DFT results

Compound & System & Functional & Remark & log10 of the rate coefficient in 1/s at 200 °C & log10 of the rate coefficient in 1/s at 300 °C & log10 of the rate coefficient in 1/s at 400 °C \\
\hline
O diffusing outward at the Ir(111) surface & the most weakly bound atom of an adsorbed layer of 10.3 O atoms/nm² (6 per cell), with the others left on the surface, from its most stable site 2.15 to 4.3 Å deep to that up to 2.15 Å deep & r2SCAN+rVV10 + harmonic transition-state theory on rescaled rev-vdW-DF2 geometries and vibrations & not checked against measurements & -10.2 & -6.1 & -3.2 \\